| Formula | System | Theory | Remark | Lower estimate of log10 of the relative uptake rate, Mo(110) vs. HfO2, at T = 250 °C | log10(uptake rate on Mo(110) / uptake rate on HfO2) at 250 °C, upper limit |
|---|---|---|---|---|---|
| clean molybdenum (110) versus OH-terminated amorphous HfO2 (6.7 OH/nm²) | initial uptake of MoO2Cl2 after the inhibitor butylphosphonic acid (100 Pa; a layer with a one-molecule gap in each cell wherever it stays), precursor supplied at 10 Pa | transition-state theory on r2SCAN+rVV10 (no better than guessing on published processes) | this method missed its lab check on sticking probabilities; first steps on ideal surfaces, not a film's selectivity; one patch of a glass that a learned potential made; the limits are for a further step that takes 1 s or no time; this approach missed its lab check on selectivity; uptake on HfO2 is rough | -7.9 | -5.2 |